{"formula": "NaCaCrH6", "sg": "F-43m, No. 216", "case": "nickel on the chromium site (Ni_Cr), 1 out of 4", "xc": "r2SCAN", "remark": "doubtful", "mean distance from the doped site to its 6 nearest neighbours [Å]": 1.528}
{"formula": "KSrSb", "sg": "P63/mmc", "xc": "r²SCAN+SOC", "remark": "doubtful: it includes the strain energy of another functional's geometry", "formation energy [eV per atom]": -0.98}
{"formula": "HgTe", "sg": "P3221", "case": "Na substituting for Hg, 1 in 12", "xc": "r2SCAN", "substitution energy [eV]": -0.75}
{"formula": "Ba2SiSSe3", "sg": "P21/m, No. 11", "case": "neutral vacancy on the selenium sublattice (V_Se) (site 2 of 2), 28-atom cell, μi = μi(pure element)", "xc": "PET-OMat-S (machine-learned potential)", "formation energy [eV]": 2.23}
{"formula": "Pt2Te3", "sg": "C2/m, No. 12", "case": "lithium on the platinum site (Li_Pt) (next to 3 Pt and 3 Te), 1 out of 12", "xc": "PET-MAD-S 1.6 (machine-learned potential)", "remark": "doubtful: it includes the strain energy of another functional's geometry", "substitution energy [eV]": 0.44}
{"formula": "WMo2ReS8", "sg": "Cm", "case": "sheet, 1 layer", "xc": "rev-vdW-DF2", "formation energy [eV per atom]": -0.78}
{"formula": "InAl5As3Sb3", "sg": "P3m1, No. 156", "xc": "HSE06", "theoretical widest gap near the Fermi level [eV]": 0.483, "theoretical gap between filled and empty levels [eV]": 0.483}
{"formula": "PtS2 (platinum disulfide)", "sg": "C2/m, No. 12", "xc": "HSE06+D3", "lattice constant a [Å]": 6.103, "lattice constant b [Å]": 3.524, "lattice constant c [Å]": 10.89, "density [g/cm³]": 7.481, "mean distance to the nearest neighbour [Å]": 2.369, "mean distance from S to its 3 nearest neighbours [Å]": 2.370, "experiment": "PtS2 (P-3m1): density = 7.85 g/cm³ (300 K)"}
{"formula": "KCaBiI6", "sg": "P312, No. 149", "case": "(11-20) surface plane, film thickness 7.9 Å", "xc": "r2SCAN", "surface energy [J/m²]": 0.17}
{"formula": "CaPd3Si2", "sg": "Imm2", "case": "Hf substituting for Ca (site 2 of 2), 1 in 6", "xc": "PBEsol", "substitution energy [eV]": 1.64}
{"formula": "elpasolite Rb2NaCuF6", "case": "zinc on the copper site (Zn_Cu), 1 out of 4", "xc": "PBEsol+U+D3", "theoretical widest gap near the Fermi level [eV]": 4.821, "theoretical gap between filled and empty levels [eV]": 0.000}
{"formula": "Cs5HF4", "sg": "I4/m, No. 87", "xc": "PET-MAD-S 1.6 (machine-learned potential)", "volume [Å³ per atom]": 27.9}
{"formula": "MgY2Ag", "sg": "P4/mmm, No. 123", "case": "(110) surface plane, film thickness 7.8 Å", "xc": "r2SCAN", "surface energy [J/m²]": 1.08}
{"formula": "B8N3P4As", "sg": "Pmm2, No. 25", "case": "neutral vacancy on the boron sublattice (V_B) (site 2 of 6), 64-atom cell, μi = μi(pure element)", "xc": "r2SCAN", "formation energy [eV]": 2.33}
{"formula": "Zr3Pt3ZnAl2", "sg": "Amm2, No. 38", "case": "(010) surface plane, film thickness 18.3 Å", "xc": "HSE06", "theoretical band gap [eV]": 0.00}
{"formula": "Ti3MoC3N", "sg": "R3m, No. 160", "case": "(11-20) surface plane, film thickness 7.6 Å", "xc": "r2SCAN", "mean distance to the nearest neighbour [Å]": 2.046, "distance between the film's outermost nuclei [Å]": 6.203, "shortest distance between two atoms [Å]": 1.973}